MACE-MPA-0 (machine-learned potential) gives CaLa2CrO6 in R-3 a lowest optical phonon at the zone centre (negative if imaginary) of 70.91 cm⁻¹.
HSEsol gives NbPt2 in I4/mmm a density of states within about 0.2 eV of the Fermi level of 0.342 states/eV per atom, a mean Fermi velocity of 6.053 10⁵ m/s, a shear modulus (Hill average) of 90.48 GPa, a Young's modulus (Hill average) of 245.1 GPa, an elastic constant C11 of 341.6 GPa and an elastic constant C12 of 292.5 GPa.
PBEsol gives Y3PtZn3Si2 in P-62m a theoretical band gap of 0.0 eV.
PET-OMAD-S (machine-learned potential) predicts that Y3NO3 in R-3m has a lowest optical phonon at the zone centre (negative if imaginary) of 79.13 cm⁻¹, a mean lattice thermal conductivity at 300 K of 10.41 W/(m K), a lattice thermal conductivity across the c axis at 300 K of 9.360 W/(m K), a lattice thermal conductivity along the c axis at 300 K of 12.53 W/(m K) and a mean lattice thermal conductivity at 300 K with a single isotope of each element of 10.42 W/(m K).
HSE06+BSE predicts that MgS in P42/mnm has a refractive index at 589 nm with excitons of 2.235. As measured, MgS (Fm-3m) has a refractive index of 2.271 (at 589 nm, 298 K).
r2SCAN predicts that L21 NbFe2Al (biaxial ε∥ = +1%, (110) plane) (remark: without LO-TO splitting) has a highest zone-center phonon frequency of 350 cm-1.
r2SCAN+rVV10 gives Cd6SeTe5 in Pmm2 a volume of 33 Å³/atom.
PBEsol gives InAl4P4As in R3m (remark: without LO-TO splitting) a highest zone-center phonon frequency of 460 cm-1.
PBEsol predicts that NaSbTe2 in C2/m (remark: doubtful: it relaxed to a cell whose proportions differ from the given one's by over 8%) has a volume of 31 Å³/atom.
PBEsol+D3(BJ) predicts that BaCaSiBi in Pmmm (remark: doubtful: it includes the strain energy of another functional's geometry) has a formation energy of -0.4 eV/atom.
PBEsol gives Ca2Mg4SSe5 in P-1 a mean electronic relative permittivity of 6.291 and a long-wavelength refractive index (mean over directions) of 2.508.
HSE06 gives Cu3Si in Pm-3m (on the lattice of Cu3Ge) a lowest optical phonon at the zone centre (negative if imaginary) of 116.1 cm⁻¹.
r2SCAN predicts that CaPtGe in Imm2 (at 3 GPa) has a lowest optical phonon at the zone centre (negative if imaginary) of 79.91 cm⁻¹.
r2SCAN+D3(BJ) gives Mg2CdZnO4 in R3m (remark: doubtful: it includes the strain energy of another functional's geometry) a formation energy of -2.2 eV/atom.
r2SCAN gives CaScTaCu2 in I-4m2 (remark: doubtful: two programs disagree under PBEsol) a mean distance to the nearest neighbour of 2.656 Å, a lattice constant a of 4.313 Å, a lattice constant c of 10.83 Å and a mean distance from the Cu site to its 5 nearest neighbours of 2.586 Å.
PET-MAD-S 1.6 (machine-learned potential) gives HgInF5 in Cmcm a highest zone-centre vibration of the computed cell of 531.0 cm⁻¹.